DFT results

compound  system  method  remark  desorption energy E_des of the volatile product [eV]
amorphous SiO2 with 4.1 Si-CH3 per nm²  etch step (*O)2Si(CH3)2 + HF(g) + H2O(g) → (*O)SiF(CH3)2 + *OH + H2O(g) (HF breaking the Si-O back bond, with H2O as the proton's relay), at the Si that starts bonded to O at 1.64, O at 1.65, C at 1.84 and C at 1.85 Å, whose 1.65 Å bond breaks, 1.45 nm² cell  RPBE//r2SCAN+rVV10  not checked against measurements; a better way to the gas may need less; may include the release of crowding strain; one patch of a glass that a learned potential made; one site of one small amorphous model  -0.16